formula	symmetry	experimental value	method	formation enthalpy [eV/atom]
PbZnF6	R-3	-	r2SCAN+U	-2.31
PI4Cl3	P-1	-	r2SCAN+D4	-0.40
LiIn3P2Te2	P-4m2	-	HSEsol	-0.51
Na2LuAuCl6	P21/c	-	DFT-r2SCAN	-1.86
Y3Mn3Ga2Al	P-62m	-	DFT-r2SCAN	-0.47
Y2Be2O5	P-1	-	DFT-r2SCAN	-3.37
NaLuW2O8	I-4m2	-	DFT-r2SCAN	-2.65
C14 ScFe2	P63/mmc	-	DFT-r2SCAN	-0.15
Mg2Ag	P-62m	-	DFT-PBE	-0.17
Na3AuO2	Fmmm	-	DFT-r2SCAN	-1.16
NiTi(BO3)2	R-3	-	DFT-PBE	-2.21
V2PtC	P63/mmc	-	DFT-r2SCAN	-0.64
NaNbSe2	P-6m2	-	DFT-r2SCAN	-1.18
NaYO2	P63/mmc	-	DFT-PBE	-2.77
CuZn	I41/amd	CuZn (β′, Pm-3m): formation enthalpy -23.45 kJ/mol (298 K)	DFT-r2SCAN	-0.10
BaPo	Fm-3m	-	DFT-r2SCAN	-1.88